monoclinic Tl$_{2}$HfSi$_{2}$O$_{7}$ (#11) by hybrid DFT (HSE06) → theoretical least direct gap 5.03 eV, theoretical band gap with spin-orbit coupling 4.73 eV, theoretical least direct gap with spin-orbit coupling 4.81 eV
monoclinic potassium actinium tantalum oxide (KAc$_{2}$TaO$_{6}$) (#12) by DFT (r2SCAN) → mean Bader charge (K) 0.85 e, mean Bader charge (Ac) 2.28 e, mean Bader charge (Ta) 2.84 e, mean Bader charge (O) -1.38 e
rhombohedral BaMg(CO$_{3}$)$_{2}$ (#148) by DFT (r2SCAN) → quadrupole coupling size (Mg) 0.770 MHz, highest NQR line (Mg) 0.231 MHz, field gradient Vzz (C) 3.10 ×10²¹ V/m², field gradient's asymmetry (C) 0.00, field gradient Vzz (O) 12.2 ×10²¹ V/m², field gradient's asymmetry (O) 1
rhombohedral Ni$_{3}$TeO$_{6}$ (#148) by r2SCAN+U → hole mass (in the ab plane) 9.2 m_e, hole mass (along c) 8.6 m_e
monoclinic C$_{24}$H$_{12}$Cl$_{4}$FeO$_{10}$S$_{8}$ (#12) by hybrid DFT (HSE06) → theoretical band gap 0.00 eV
monoclinic zinc manganese sulfide (Zn$_{2}$MnS$_{3}$) (#9) by DFT (r2SCAN) → elastic constant (C46) -10.4 GPa
orthorhombic sodium gadolinium titanium oxide (NaGdTiO$_{4}$) (#57) by DFT (r2SCAN) → shear modulus 53.2 GPa, Young's modulus 139 GPa, Poisson ratio 0.30, density 5.49 g/cm³, hydrostatic bulk modulus 118 GPa, universal anisotropy index 0.74
orthorhombic Yb-Ir-Ga compound Yb$_{3}$Ir$_{3}$Ga$_{8}$ (#71) by DFT (r2SCAN) → formation energy -0.65 eV/atom